| compound | space group | theory | remark | E<sub>form</sub> [eV per atom] |
|---|---|---|---|---|
| BaSrOS | P4/mmm | DFT (PBE) | - | -2.18 |
| ordered AlP<sub>0.25</sub>As<sub>0.75</sub> | Pmm2 | WC | doubtful: it includes the strain energy of another functional's geometry | -0.49 |
| Zn<sub>3</sub>SnO<sub>4</sub> | Imm2 | DFT (PBEsol) | - | -1.24 |
| CoLi<sub>2</sub>Se<sub>2</sub> | P-4m2 | r2SCAN+rVV10 | not the ground state; doubtful: it includes the strain energy of another functional's geometry | -0.91 |